Simulation summary

the gas-phase reaction Hf(N(CH3)2)3Cp + HOSiH2OSiH2OH → Hf(OSiH2OSiH2OH)(N(CH3)2)3 + CpH, second reactant: a molecular model of a pair of neighbouring silanols; surface modeled: silica / transition-state theory with Eckart tunneling on ωB97M-V//ωB97X-D3(BJ) (remark: not checked against measurements; a proton relay through the neighboring OH wasn't searched, and can be far lower; another of the model's groups binds in the highest saddle, which may lie too low) / log10(k_∞/cm³ molecule⁻¹ s⁻¹) at 100 °C -19.2 / log10(k_∞/cm³ molecule⁻¹ s⁻¹) at 200 °C -18.9 / log10(k_∞/cm³ molecule⁻¹ s⁻¹) at 300 °C -18.6 / log10(k_∞/cm³ molecule⁻¹ s⁻¹) at 400 °C -18.3
reaction of MoO2F2 with CH3OH to form MoO2(CH3O)F and HF in the gas phase / transition-state theory with Eckart tunneling on ωB97M-V//ωB97X-D3(BJ) (remark: this method missed its lab check on rates) / log10(k_∞/cm³ molecule⁻¹ s⁻¹) at 100 °C -15.8 / log10(k_∞/cm³ molecule⁻¹ s⁻¹) at 200 °C -15.5 / log10(k_∞/cm³ molecule⁻¹ s⁻¹) at 300 °C -15.3 / log10(k_∞/cm³ molecule⁻¹ s⁻¹) at 400 °C -15.1
the gas-phase oxygen transfer RhCl3 + N2O → RhOCl3 + N2 / transition-state theory with Eckart tunneling on PW6B95-D3(BJ)//ωB97X-D3(BJ) (remark: the same calculation in ωB97M-V missed its lab check on rates; a ground state's spin is unsure) / log10(k_∞/cm³ molecule⁻¹ s⁻¹) at 100 °C -27.9 / log10(k_∞/cm³ molecule⁻¹ s⁻¹) at 200 °C -24.7 / log10(k_∞/cm³ molecule⁻¹ s⁻¹) at 300 °C -22.5 / log10(k_∞/cm³ molecule⁻¹ s⁻¹) at 400 °C -21.0
the gas-phase protolysis Ir(acac)(CO)2 + N2H4 → Ir(NH2NH)(CO)2 + Hacac, Hacac: acetylacetone (enol), acac: acetylacetonate / transition-state theory with Eckart tunneling on ωB97M-V//ωB97X-D3(BJ) (remark: this method missed its lab check on rates) / log10(k_∞/cm³ molecule⁻¹ s⁻¹) at 100 °C -26.8 / log10(k_∞/cm³ molecule⁻¹ s⁻¹) at 200 °C -24.1 / log10(k_∞/cm³ molecule⁻¹ s⁻¹) at 300 °C -22.4 / log10(k_∞/cm³ molecule⁻¹ s⁻¹) at 400 °C -21.1